DFT results

Crystal  Space group  Functional  Remark  net magnetic moment μ [Bohr magnetons per atom]
AgCu4Er  F-43m, no. 216  r²SCAN+rVV10  4f moments left out  0.0
O11P2W2  P21/m, no. 11  DFT-r2SCAN  -  0.0
LiNiO8Te2  P-1, no. 2  r²SCAN+U  the magnetic order is undecided  0.1
Ca4Ir3O10  P21/c, no. 14  DFT-r2SCAN  the magnetic order is undecided  0.1